{"compound": "SrBi7V8O32", "space_group": "P1", "system": "no spin", "method": "DFT-r2SCAN", "enthalpy of formation [eV per atom]": -2.17}
{"compound": "Ti33GeSi14", "space_group": "F222", "method": "DFT-r2SCAN", "largest site-resolved magnetic moment [Bohr magnetons]": 0.29, "μ_0M_s [T]": 0.00, "Fermi-level spin polarization magnitude [%]": 0.00}
{"compound": "PtCoFe", "space_group": "Imm2", "method": "DFT-r2SCAN", "magnetic moment [μB/atom]": 1.80}
{"compound": "Ga5O6N", "space_group": "C2/m", "system": "gap: G0W0, wavelength: 589, thickness: 500", "method": "r2SCAN+rVV10 with independent particles and G0W0's gap, at 589 nm", "index of refraction at λ = 589 nm (if hν is below the direct bandgap)": 1.91, "birefringence at 589 nm (if below the direct band gap)": 0.026}
{"compound": "IrLa2O6", "space_group": "P21/c", "method": "DFT-HSE06", "calculated Eg^dir [eV]": 2.02}
{"compound": "Cs6MgGe8", "space_group": "Pa-3", "method": "DFT-HSE06", "calculated Eg^dir [eV]": 2.17, "calculated band gap with SOC [eV]": 2.06}
{"compound": "Ge2Nb3Te5", "space_group": "Pm-3m", "method": "DFT-r2SCAN", "enthalpy of formation [eV per atom]": -0.31}
{"compound": "BiCuOI2", "space_group": "R3m", "method": "HSE06+D3", "enthalpy of formation [eV per atom]": -0.62}
{"compound": "Ni2Ge", "space_group": "P63/mmc", "method": "RPBE", "remark": "−0.43 eV on another face", "DFT-RPBE adsorption energy E_ads of H [eV]": 0.04}
{"compound": "ZrTeO5", "space_group": "C2/c", "method": "DFT-r2SCAN", "enthalpy of formation [eV per atom]": -2.19}
{"compound": "GeSeS", "space_group": "C2/c", "method": "r2SCAN+D4", "compression modulus [GPa]": 17}
{"compound": "MoTa8N9", "space_group": "R3m", "system": "hydrogen in an interstitial position (H_i)", "method": "DFT-r2SCAN", "H binding energy (one added atom) [eV]": -1.41, "ΔV on adding one H atom [Å^3]": 2.8, "Δμ_tot of the cell upon incorporation of a single H atom [Bohr magnetons]": 0.00}
{"compound": "CsNa2Ba2H5I2", "space_group": "I4/mmm", "method": "DFT-r2SCAN", "enthalpy of formation [eV per atom]": -0.87}
{"compound": "Ge20Sb3I4", "space_group": "Pm-3n", "system": "face: (1 0 0)", "method": "a learned potential, on slabs that it relaxed and DFT didn't", "area-weighted surface energy of the Wulff shape (MLIP-relaxed slabs, no DFT relaxation) [J/m^2]": 0.72, "area fraction of the dominant facet family in the Wulff shape (MLIP-relaxed slabs, no DFT relaxation) [%]": 77, "equilibrium crystal shape (ECS) flatness (slabs relaxed by ML potential, not DFT)": 1, "equilibrium morphology elongation (slabs optimised with an ML potential, not with DFT)": 1, "equilibrium morphology sphericity (slabs optimised by ML potential, not by DFT)": 0.91, "relative area of the {100} form in the equilibrium morphology (slabs optimised with a machine-learning force field, not by DFT) [%]": 20}
{"compound": "LuYO4", "space_group": "Cm", "method": "DFT-r2SCAN", "ρ [g/cm³]": 7.26, "decomposition energy ΔEd (compound minus competing phases) [meV per atom]": 17, "E_coh per atom [eV per atom]": 6.51}
{"compound": "InMn7Ag7GdF48", "space_group": "P1", "method": "r2SCAN+U", "enthalpy of formation [eV per atom]": -2.25}
{"compound": "RuCaSi", "space_group": "P4/nmm", "method": "DFT-r2SCAN", "ρ [g/cm³]": 4.68, "decomposition energy ΔEd (compound minus competing phases) [meV per atom]": -66, "E_coh per atom [eV per atom]": 5.07, "electronic density of states at the Fermi level N(EF) [per eV per atom]": 0.32}
{"compound": "Sc3SiSe2", "space_group": "C2/c", "system": "neutral selenium vacancy (VSe), selenium-rich environment", "method": "DFT-r2SCAN", "formation energy E_f [eV]": 4.44}
{"compound": "Ta5Ba6O18", "space_group": "R-3m", "method": "DFT-r2SCAN", "G [GPa]": 69, "modulus of elasticity [GPa]": 178}
{"compound": "Ga6Te5Se", "space_group": "P-62m", "method": "DFT-HSE06", "calculated band gap [eV]": 1.22}
{"compound": "Be5Cu3PdRh", "space_group": "R3m", "system": "(11-20)-oriented surface", "method": "DFT-r2SCAN", "remark": "on (11−20), with the saddle 0.51 eV below the gas", "DFT-r2SCAN reaction barrier for H2 dissociation starting from the free molecule and clean surface [eV]": 0}
{"compound": "V2CrGaO6", "space_group": "R3", "method": "DFT-HSE06", "largest site-resolved magnetic moment [Bohr magnetons]": 2.44, "μ_0M_s [T]": 0.00, "energy of the lowest non-ferromagnetic order relative to the ferromagnetic state [meV per magnetic atom]": -12}
{"compound": "MgGaAlON2", "space_group": "Cmc21", "method": "DFT-r2SCAN", "enthalpy of formation [eV per atom]": -1.59}
{"compound": "AlAu", "space_group": "P21/c", "system": "(110)-oriented surface", "method": "DFT-r2SCAN", "surface formation energy [J/m^2]": 1.17}